Simulation summary

[r²SCAN+rVV10] MgZn2Be3Te6 [I-42d, No. 122]: magnetization M = 0.00 μ_B/atom
[PET-OMAD, anharmonic (SCPH), on a structure that the potential relaxed and DFT didn't] AgHg2BSe4 [I-4, No. 82], temperature: 300: static ω_min in the supercell (SCPH, ML potential, T = 300 K) = 18 cm^-1, static frequency of the softest cell-doubling mode at 300 K (SCPH, machine-learned potential) = 19 cm^-1, static ω(Γ) of the lowest optical mode, if IR-active, at T = 300 K (SCPH, MLIP) = 20 cm^-1, degree of anharmonicity at 300 K with zero-point vibrations included (SCPH, ML potential) = 0.33, vibrational free energy at 300 K from SCPH with a machine-learned potential = -44.0 meV/atom, dynamical stabilization temperature (SCPH, machine-learned potential) = 0.0 K